DFT results

Formula  Symmetry  Method  Result
K3CeCl6  R-3  DFT-HSE06  computed band gap 4.87 eV
monoclinic NiB2F8  C2/c  DFT-HSE06  computed least direct gap 6.48 eV
triclinic C18H14BrN3O2S  P-1  DFT-r2SCAN  r2SCAN gap without the coupling 2.49 eV
tetragonal Al5RuNi4  P4/mmm  DFT-r2SCAN  volume 12.1 Å³ per atom
monoclinic In2KRbI4  P2/m  r2SCAN+rVV10  distance to the next valence band 0.14 eV
orthorhombic ThH2Po  Pmmn  DFT-r2SCAN  formation energy -0.86 eV per atom
trigonal Nd2ONCl  P3m1  DFT-r2SCAN  formation energy -2.67 eV per atom
tetragonal AgMgScY  P4mm  DFT-r2SCAN  wavelength (dip in reflectance) 480 nm; reflectance (dip in reflectance) 45 %
tetragonal Zn5Cu3  P4/mmm  DFT-r2SCAN  shear modulus 37.6 GPa; Young's modulus 103 GPa; Poisson ratio 0.36; density 8.39 g/cm³; hydrostatic bulk modulus 124 GPa; universal anisotropy index 14
orthorhombic Rh2Ni3  Immm  DFT-r2SCAN  states at the Fermi level per eV per atom of its element (Ni 3d) 0.91; states at the Fermi level per eV per atom of its element (Rh 4d) 0.85
tetragonal ScLa2Te2S2  I4/mmm  r2SCAN+rVV10  electrons per atom (filled shells, Te 5p) 4.6; band centre from the Fermi level (filled shells, Te 5p) -3.47 eV; electrons per atom (filled shells, S 3p) 4.7; band centre from the Fermi level (filled shells, S 3p) -5.02 eV
rhombohedral AlAgCu2Y4  R-3m  DFT-r2SCAN  states at the Fermi level per eV per atom of its element (Y 4d) 0.84; states at the Fermi level per eV per atom of its element (Cu 3d) 0.12; states at the Fermi level per eV per atom of its element (Ag 4d) 0.039; states at the Fermi level per eV per atom of its element (Al 3p) 0.46
monoclinic InZn2Cu  P2_1/m  DFT-r2SCAN  interband ε2 (0.5 eV) 111; interband ε2 (0.75 eV) 92; interband ε2 (1 eV) 59; interband ε2 (1.25 eV) 55; interband ε2 (1.5 eV) 39; interband ε2 (2 eV) 29
C22H24Cd2N6O14  P-1  r2SCAN+rVV10  formation energy -0.51 eV per atom
TaPd2Cu  Pmmn  DFT-r2SCAN  elastic constant (C11) 351 GPa; elastic constant (C12) 121 GPa; elastic constant (C13) 156 GPa; elastic constant (C22) 375 GPa; elastic constant (C23) 153 GPa; elastic constant (C33) 357 GPa
monoclinic Al13Tl3S21  Cm  DFT-r2SCAN  mean Bader charge (Tl) 0.72 e; mean Bader charge (Al) 2.34 e; mean Bader charge (S) -1.55 e
cubic Mg23Y6Sb  Fm-3m  DFT-r2SCAN  reflectance (450 nm) 68 %; reflectance (550 nm) 65 %; reflectance (633 nm) 64 %; reflectance (650 nm) 63 %
tetragonal PtVTi2C  P4/mmm  DFT-r2SCAN  largest spin moment within a sphere 0.99 μB
tetragonal Ga2La  I4_1/amd  DFT-r2SCAN  bulk modulus 74 GPa
trigonal Cm2O2Se  P-3m1  DFT-r2SCAN  nearest neighbours (Cm–O) 2.34 Å; nearest neighbours (Cm–Se) 3.04 Å
orthorhombic MnLiPO4  Cmcm  r2SCAN+U  field gradient Vzz (Li) -0.22 ×10²¹ V/m²; field gradient's asymmetry (Li) 0.03; quadrupole coupling size (Li) 0.210 MHz; highest NQR line (Li) 0.105 MHz; field gradient Vzz (Mn) -3.01 ×10²¹ V/m²; field gradient's asymmetry (Mn) 0.81
monoclinic Ga5Cu2Sc4  P2/m  DFT-r2SCAN  formation energy -0.50 eV per atom
monoclinic SrBa5S6  C2/m  r2SCAN+rVV10  electron density of states mass 1.1 m_e; effective density of conduction states at 300 K 2.8e+19 per cm³; distance to the next conduction band 0.56 eV; hole mass 0.90 m_e; hole density of states mass 2.7 m_e; effective density of valence states at 300 K 1.1e+20 per cm³
monoclinic ZnNa2Si2O6  C2/c  DFT-HSE06  computed least direct gap 5.53 eV; computed band gap with spin-orbit coupling 5.53 eV